Within DFT (PBEsol), rhombohedral gallium(III) oxide [R-3c, rhombohedral] (corundum structure, (0001)[1-100] shear, all other stress components relaxed) (remark: the same calculation in r2SCAN missed its lab check) is found to have an ideal shear strength (first maximum of the true stress) of 9.54 GPa.

Within HSE06 hybrid DFT, B_i in orthorhombic GeAsSe [Pnna, orthorhombic] (Δμi = 0 for all elements, relative to the elemental phases) (remark: a lower state may be missing; not checked against measurements) is found to have a formation energy at the VBM for charge state +3 of 0.65 eV, a formation energy at the VBM for charge state 0 of 2.19 eV, a formation energy at the VBM for charge state -1 of 3.62 eV and a formation energy at the VBM for charge state -3 of 7.65 eV.

Within HSE06 hybrid DFT, the H_i-N_O complex in cubic yttria [Ia-3, cubic] (charge +1, spin 1/2, about C1 symmetry, nucleus: O with 4 Y at 2.19 to 2.31 Å, 4.55 Å from the atom with the most spin) (remark: this charge is never the stable one) is found to have a ¹⁷O HFC principal value Aii (lowest in magnitude) of -0.01 MHz, a ¹⁷O principal hyperfine coupling constant (middle by magnitude) of 0.04 MHz, a ¹⁷O A-tensor eigenvalue of largest magnitude of -12.9 MHz and an A_iso^core(¹⁷O) of 3.66 MHz.

Within HSE06 hybrid DFT, O interstitial defect in the vicinity of the monoclinic HfO2(001)/a-SiO2 interface (2.2 Å into the monoclinic HfO2 from interface 1, bonded to 2 Hf + 1 O at charge +2, bonded to 2 Hf + 1 Si at charge -2) (remark: one site in one model; the defect moves or rebonds away from this site; its depth differs with its charge) is found to have a total spin magnetisation in charge state -2 of 0.00 Bohr magnetons, a d_min of the O atom (bond to Si, q = -2) of 1.609 angstrom and an IAO partial charge on O (charge state -2) of -0.88 e.

Within HISS, the Mg_Si-B_C complex in 4H-silicon carbide (on the quasi-cubic site of C and the quasi-cubic site of Si, net spin 1 μB at charge +2 and 2 μB at charge +1) (remark: it has rearranged away from the named sites; one charge is never the lowest (negative U); the same atoms are lower as another defect; such barriers missed their lab check, and real ones can be far lower) is found to have a Marcus-theory energy barrier to electron capture, initial charge +2 of 0.99 eV and a Marcus-theory energy barrier to hole capture, initial charge +1 of 0.76 eV.

a single antimony atom on the (110) face of tungsten was studied in transition-state theory on r2SCAN+rVV10 (remark: this method missed its lab check on barriers), where its adatom hop rate per path along the easy diffusion direction at 25 °C equals 5.9 s⁻¹, its adatom hop rate per path along the easy diffusion direction at 100 °C equals 1200 s⁻¹, its adatom hop rate per path along the easy diffusion direction at 250 °C equals 540000 s⁻¹ and its adatom hop rate per path along the easy diffusion direction at 400 °C equals 1.6e+07 s⁻¹.

Within r2SCAN meta-GGA, an O atom (bonded to 2 Ga and 2 Zn; 2.98 Å from the defect) at an O vacancy holding one H (charge -1; as H on metal; the missing O was bonded to 3 Ga; nearest metals Ga at 1.2 Å, Ga at 1.8 Å, Ga at 2.8 Å, Ga at 2.9 Å and Zn at 3.5 Å) in amorphous oxide of Ga and Zn in the atomic ratio 2:1 (remark: such values missed their lab check; a learned potential made the glass; metals trap two of the electrons) is found to have a C_Q (e²qQ/h) of ¹⁷O of 2.10 MHz and an EFG asymmetry parameter η of 0.75.

Ta_Al in 2H-aluminum nitride (defect charge +1, spin moment 1 μB, scattering by free carriers excluded, direction-averaged) was studied in HSE06 (partly with r2SCAN force constants) + T-matrix and Boltzmann transport (remark: the same calculation in r2SCAN missed its lab check on dopants that give free carriers; the defect's scattering is probably a little low; leaves out scattering by the defect's spin or reorientation; from a small supercell, whose images affect the defect strongly; the force constants are rough), where its lattice contribution to the thermal conductivity at 300 K with 1 × 10¹⁷ defects per cm³ equals 336 W m⁻¹ K⁻¹, its 300 K lattice thermal conductivity at a defect density of 1E18 cm-3 equals 311 W m⁻¹ K⁻¹, its lattice thermal conductivity κl (300 K, 1e19 defects/cm³) equals 233 W m⁻¹ K⁻¹, its phononic thermal conductivity at 300 K with 1 × 10²⁰ defects per cubic centimeter equals 101 W m⁻¹ K⁻¹ and its κph (T = 300 K, n_def = 1 × 10²¹ cm⁻³) equals 24.7 W m⁻¹ K⁻¹.

Within optB88-vdW//rev-vdW-DF2, AlCl3(ads) on (Al,Rh)-terminated RhAl(110) with Cl preadsorbed at 5.9 nm⁻² (surface cell area 1.01 nm²) (remark: the same calculation in rev-vdW-DF2 missed its lab check on clean surfaces; an adsorbed state may be short-lived) is found to have an adsorption energy, with more negative values meaning stronger binding of -1.12 eV.

the gas-phase Mo(CH2CHCHCH2)2 + CH3CH2I → Mo(CH2CHCHCH2)2(C2H5)I oxidative addition transition state (on the S = 0 spin surface) was studied in ωB97X-D3(BJ), where its imaginary frequency ν‡ (absolute value) equals 78 1/cm and its total Hirshfeld charge of the reactant 1 fragment equals -0.27 e.

The band of the Si-O stretch of OH bonded to Hf and Si (one mode per cell) at the reacting site before the step O-Hf(OMe)3* + H2O → O-Hf(OH)(OMe)2* + MeOH (earlier: Hf(OMe)4 monomer binds at O-H and loses OMe as MeOH) on α-cristobalite SiO2(101) slab bearing 4.9 single silanols (≡Si-OH) per square nanometer of surface (cell area 1.6 nm²) was studied in rev-vdW-DF2 (remark: such values missed their lab check in r2SCAN+rVV10), where its harmonic vibrational frequency equals 821 1/cm.

The Sb_Ge-In_Ge complex in germanium-I (at the measured lattice, charge 0, atom: Ge with 3 Ge at 2.42 to 2.43 Å and 1 In at 2.54 Å, 2.5 Å from the defect) was studied in HSE06 ΔSCF on r2SCAN geometries (remark: such values missed their lab check; one k-point can split like atoms by about 0.3 eV), where its ΔBE(Ge 2p) vs. defect-free bulk equals -0.39 eV.